DFT results

## HfN4Si2 (space group Pm), -2% uniaxial strain along [010]
PET-OMat-S (machine-learned potential) results
volume: 12.1 Å^3/atom